Computed values

Ta2Ti2PN3 [No. 139] by PBE (remark: doubtful: it includes the strain energy of another functional's geometry) => energy of mixing from TaTiN2 and TaTiP2 in the P4/mmm structure 275.1 meV/atom